{"compound": "ZnGaSbS", "space_group": "R3m", "method": "HSE06", "volume [Å³ per atom]": 25}
{"compound": "W2CrTe4Se2", "space_group": "P3m1", "method": "TASK", "net moment [μB per atom]": 0.2}
{"compound": "Ni3In2Sn3", "space_group": "R-3m", "method": "r2SCAN", "remark": "doubtful: the k-mesh, or the interpolation on it, may be too coarse", "mean distance to the nearest neighbour [Å]": 2.791, "lattice constant a [Å]": 6.540, "lattice constant c [Å]": 12.33}
{"compound": "RuCo2NiAl4", "space_group": "P4/mmm", "system": "-2.4% isotropic strain within the (100) plane", "method": "r2SCAN", "remark": "doubtful", "energy relative to the unstrained cell [meV/atom]": 15.74, "mean in-plane stress, positive in tension [GPa]": -8.793}